- monoclinic Hg6Cd30O32(PO4) (space group Cm), no spin: DFT-r2SCAN theoretical band gap E_g 0.00 eV